Calculated properties

Formula  Space group  Theory  Computed E_g (direct) [eV]
Ba5Bi7O18  P1  HSE06  1.31
Sc2HgF6  Fd-3m  HSE06  4.46